LC-ωPBE-D3(BJ)/SMD//B3LYP-D4 predicts that the aqueous cleavage of the Si-Ge bond of Si(GeH3)3-GeH3 (a cluster model of SiGe) by OH⁻ (3 further explicit waters, etchant at 1 mol/L, associative path) (remark: this method missed its lab check; the change with temperature is unreliable; ωB97M-V's barriers for Ge and SiGe are far above those from measured etch rates) has a log10 of the Eyring rate per bond in s⁻¹ (80 °C, 1 mol/L of etchant) of 0.6.
ωB97M-V/C-PCM//B3LYP-D4 predicts that the aqueous cleavage of the Si-Si bond of SiH2-SiH2 in the ring SiH2(SiH2)3 (a cluster model of amorphous silicon) by water (adduct-free direct route in pure H₂O, 3 explicit waters in addition to the reactants) (remark: this method missed its lab check; the change with temperature is unreliable) has a log10 of the Eyring rate per bond in s⁻¹ (80 °C, in pure water) of -3.1 and a log10 of the Eyring rate per bond in s⁻¹ (160 °C, in pure water) of -1.4.
PBE0-D3(BJ)/SMD//B3LYP-D4 predicts that the reaction of HF with Ge(OH)2F–OGe(OH)3 (model compound for GeO2) that cleaves the Ge–O linkage in aqueous solution (associative pathway, 3 additional explicit waters, etchant concentration 1 mol/L) (remark: this method missed its lab check; the change with temperature is unreliable) has a log10 of the Eyring rate per bond in s⁻¹ (80 °C, 1 mol/L of etchant) of 7.4.
r²SCAN-D4/SMD//B3LYP-D4 predicts that the oxidation of the Si-Si bond in the silicon cluster model SiH2(SiH3)-SiH3 by Cl2 in aqueous solution (single-step oxidation in 1 M etchant, 3 extra water molecules treated explicitly) (remark: this method missed its lab check; the change with temperature is unreliable) has a log10 of the Eyring rate per bond in s⁻¹ (80 °C, 1 mol/L of etchant) of -0.2.
ωB97M-V/C-PCM//B3LYP-D4 gives the aqueous cleavage of the Si-Si bond of SiF-Si at a corner of a ten-atom cage cut from silicon and capped with H, as on a (111) face (a cluster model of silicon) by water (microsolvated by 3 additional waters, in pure water, associative channel) (remark: this method missed its lab check; the change with temperature is unreliable; a lower path may exist) a log10 of the Eyring rate per bond in s⁻¹ (80 °C, in pure water) of -5.2 and a log10 of the Eyring rate per bond in s⁻¹ (160 °C, in pure water) of -3.3.
ωB97M-V/C-PCM//B3LYP-D4 gives acid hydrolysis of the Ta–O bond in the Ta2O5 cluster model TaO(OH)2-OTaO(OH)2 by aqueous H3O⁺ (4 additional explicit water molecules, 1 M etchant, hydrolysis) (remark: this method missed its lab check; the change with temperature is unreliable; the metal has fewer neighbors than in many solids, so may react far more easily than its film; the metal may hold too few waters; ωB97M-V's barriers on metals are below measured ones; forms with a further bridge, which can be much lower, were left out) a log10 of the Eyring rate per bond in s⁻¹ (80 °C, 1 mol/L of etchant) of -1.3 and a log10 of the Eyring rate per bond in s⁻¹ (160 °C, 1 mol/L of etchant) of 1.3.
r²SCAN-D4/SMD//B3LYP-D4 predicts that the aqueous hydrolysis of the Si-N bond of Si(NH2)2F-NHSiH3 (Si3N4 cluster model) assisted by ethylenediamine (EDA) (associative pathway, 3 additional explicit waters, etchant concentration 1 mol/L) (remark: this method missed its lab check; the change with temperature is unreliable; probably overstates the barrier, as another protonated group would leave first; ωB97M-V's Si-N barriers are far below those from measured etch rates) has a log10 of the Eyring rate per bond in s⁻¹ (80 °C, 1 mol/L of etchant) of 4.8.
LC-ωPBE-D3(BJ)/SMD//B3LYP-D4 predicts that hydrolysis of the In–O bond in the In2O3 cluster model In(OH)2(H2O)-OIn(OH)2(H2O) by H2O in aqueous solution (extra explicit H2O: 3, medium: pure water, reaction: hydrolysis) (remark: this method missed its lab check; the change with temperature is unreliable; the metal has fewer neighbors than in many solids, so may react far more easily than its film; the metal may hold too few waters; ωB97M-V's barriers on metals are below measured ones; forms with a further bridge, which can be much lower, were left out) has a log10 of the Eyring rate per bond in s⁻¹ (80 °C, in pure water) of 6.9 and a log10 of the Eyring rate per bond in s⁻¹ (160 °C, in pure water) of 7.9.
r²SCAN-D4/SMD//B3LYP-D4 gives hydrolysis of the Si–Sn bond in the SiGeSn cluster model Si(OH)3-SnH3 by H2O in aqueous solution (microsolvated by 3 additional waters, in pure water, associative channel) (remark: this method missed its lab check; the change with temperature is unreliable) a log10 of the Eyring rate per bond in s⁻¹ (80 °C, in pure water) of 3.5 and a log10 of the Eyring rate per bond in s⁻¹ (160 °C, in pure water) of 3.7.
PBE0-D3(BJ)/SMD//B3LYP-D4 predicts that the aqueous cleavage of the Si-Si bond of Si(OH)3-SiH3 (a cluster model of silicon) by HF (6 further explicit waters, etchant at 1 mol/L, associative path) (remark: this method missed its lab check; the change with temperature is unreliable) has a log10 of the Eyring rate per bond in s⁻¹ (80 °C, 1 mol/L of etchant) of 0.2.
ωB97M-V/C-PCM//B3LYP-D4 gives the reaction of H3PO4 with Si(CH3)2(NH2)–NHSiH3 (model compound for SiCN) that cleaves the Si–N linkage in aqueous solution (associative pathway, 3 additional explicit waters, etchant concentration 1 mol/L) (remark: this method missed its lab check; the change with temperature is unreliable; ωB97M-V's Si-N barriers are far below those from measured etch rates) a log10 of the Eyring rate per bond in s⁻¹ (80 °C, 1 mol/L of etchant) of 8.1 and a log10 of the Eyring rate per bond in s⁻¹ (160 °C, 1 mol/L of etchant) of 7.0.
LC-ωPBE-D3(BJ)/SMD//B3LYP-D4 gives acid hydrolysis of the In–Sb bond in the InSb cluster model InCl2(H2O)-SbH2 by aqueous H3O⁺ (3 additional explicit water molecules, 1 M etchant, hydrolysis) (remark: this method missed its lab check; the change with temperature is unreliable; the metal has fewer neighbors than in many solids, so may react far more easily than its film; the metal may hold too few waters; ωB97M-V's barriers on metals are below measured ones) a log10 of the Eyring rate per bond in s⁻¹ (80 °C, 1 mol/L of etchant) of -2.2 and a log10 of the Eyring rate per bond in s⁻¹ (160 °C, 1 mol/L of etchant) of -1.3.
PBE0-D3(BJ)/SMD//B3LYP-D4 gives the reaction in which aqueous peracetic acid oxidizes the germanium–hydrogen bond of the Ge(SiH3)2F-H cluster model for SiGe (stepwise oxidative pathway, 1 M etchant, 3 added explicit waters) (remark: this method missed its lab check; the change with temperature is unreliable; B3LYP-D4 and ωB97M-V disagree, so the saddle may be misplaced; ωB97M-V's barriers for Ge and SiGe are far above those from measured etch rates) a log10 of the Eyring rate per bond in s⁻¹ (80 °C, 1 mol/L of etchant) of -3.3.
r²SCAN-D4/SMD//B3LYP-D4 gives the aqueous cleavage of the Si-Si bond of Si(SiH3)(CH3)(OH)-SiH3 (a cluster model of silicon with carbon) by HF2⁻ (associative pathway, 3 additional explicit waters, etchant concentration 1 mol/L) (remark: this method missed its lab check; the change with temperature is unreliable) a log10 of the Eyring rate per bond in s⁻¹ (80 °C, 1 mol/L of etchant) of 1.5.
r²SCAN-D4/SMD//B3LYP-D4 predicts that the aqueous cleavage of the Al-N bond of [Al(OH)3-NH2]⁻ (a cluster model of AlN in an alkali) by HCl (3 further explicit waters, etchant at 1 mol/L, its parts already together, a path on which the metal first binds the new group) (remark: this method missed its lab check; the change with temperature is unreliable; the metal has fewer neighbors than in many solids, so may react far more easily than its film; the metal may hold too few waters; ωB97M-V's barriers on metals are below measured ones) has a log10 of the Eyring rate per bond in s⁻¹ (80 °C, 1 mol/L of preassociated etchant) of 6.6.
ωB97M-V/C-PCM//B3LYP-D4 predicts that the reaction Si(OH)3-OZr(OH)3 + OH⁻ (aqueous Si–O cleavage, Zr silicate cluster model) (associative pathway, 3 additional explicit waters, etchant concentration 1 mol/L) (remark: this method missed its lab check; the change with temperature is unreliable; the metal has fewer neighbors than in many solids, so may react far more easily than its film; the metal may hold too few waters; forms with a further bridge, which can be much lower, were left out) has a log10 of the Eyring rate per bond in s⁻¹ (80 °C, 1 mol/L of etchant) of 0.6.
r²SCAN-D4/SMD//B3LYP-D4 predicts that the aqueous-phase gallium–phosphorus bond oxidation of Ga(OH)2(H2O)-PH2 (a model cluster for GaP) with H2O2 as the oxidizing agent and H3O⁺ present (stepwise oxidation mechanism, with 3 additional explicit waters, etchant as a preformed complex at 1 M) (remark: this method missed its lab check; the change with temperature is unreliable; the metal has fewer neighbors than in many solids, so may react far more easily than its film; the metal may hold too few waters; ωB97M-V's barriers on metals are below measured ones) has a log10 of the Eyring rate per bond in s⁻¹ (80 °C, 1 mol/L of preassociated etchant) of 5.0.
PBE0-D3(BJ)/SMD//B3LYP-D4 predicts that the aqueous cleavage of the Ge-Ge bond of GeH2(GeH3)-GeH3 (a cluster model of germanium) by H3PO4 (3 further explicit waters, etchant at 1 mol/L, direct path with no adduct) (remark: this method missed its lab check; the change with temperature is unreliable; ωB97M-V's barriers for Ge and SiGe are far above those from measured etch rates) has a log10 of the Eyring rate per bond in s⁻¹ (80 °C, 1 mol/L of etchant) of -13.6 and a log10 of the Eyring rate per bond in s⁻¹ (160 °C, 1 mol/L of etchant) of -10.5.
DLPNO-CCSD(T)/CBS//B3LYP-D4 plus ωB97M-V/SMD solvation gives Si–O bond cleavage in Si(OH)2F-OSiH3 (a cluster model of SiO2) by NH2O⁻ in aqueous solution (associative pathway, 3 additional explicit waters, etchant concentration 1 mol/L) (remark: this method missed its lab check; the change with temperature is unreliable) a log10 of the Eyring rate per bond in s⁻¹ (80 °C, 1 mol/L of etchant) of 2.7.
PBE0-D3(BJ)/SMD//B3LYP-D4 predicts that the aqueous cleavage of the Si-C bond of Si(OH)3-CH2NH2 (a cluster model of a low-k film, as made or after a plasma) by HF (3 further explicit waters, etchant at 1 mol/L, associative path) (remark: this method missed its lab check; the change with temperature is unreliable) has a log10 of the Eyring rate per bond in s⁻¹ (80 °C, 1 mol/L of etchant) of -4.7.
DLPNO-CCSD(T)/CBS//B3LYP-D4 plus ωB97M-V/SMD solvation gives the aqueous cleavage of the Si-O bond of Si(OH)3-OPO(OH)2 (a cluster model of phosphosilicate glass) by HF with H3O⁺ (associative mechanism, 3 additional explicit waters, preformed etchant complex at 1 mol/L) (remark: this method missed its lab check; the change with temperature is unreliable) a log10 of the Eyring rate per bond in s⁻¹ (80 °C, 1 mol/L of preassociated etchant) of 5.2.
r²SCAN-D4/SMD//B3LYP-D4 gives the aqueous cleavage of the Si-O bond of Si(OH)2-O in the ring Si(OH)2O(SiH2O)3 (a cluster model of SiO2) by HF (3 further explicit waters, etchant at 1 mol/L, associative path) (remark: this method missed its lab check; the change with temperature is unreliable) a log10 of the Eyring rate per bond in s⁻¹ (80 °C, 1 mol/L of etchant) of 3.9.
LC-ωPBE-D3(BJ)/SMD//B3LYP-D4 gives the aqueous cleavage of the Ge-O bond of Ge(OH)2F-OSiH3 (a cluster model of SiGe's oxide) by H2O2 (keeping its O-O bond) (associative pathway, 3 additional explicit waters, etchant concentration 1 mol/L) (remark: this method missed its lab check; the change with temperature is unreliable) a log10 of the Eyring rate per bond in s⁻¹ (80 °C, 1 mol/L of etchant) of 2.6.
r²SCAN-D4/SMD//B3LYP-D4 gives the splitting of the Ge–H bond in Ge(GeH3)2F–H (a cluster mimicking Ge) on reaction with HF under aqueous conditions (associative pathway, 3 additional explicit waters, etchant concentration 1 mol/L) (remark: this method missed its lab check; the change with temperature is unreliable; ωB97M-V's barriers for Ge and SiGe are far above those from measured etch rates) a log10 of the Eyring rate per bond in s⁻¹ (80 °C, 1 mol/L of etchant) of -3.4.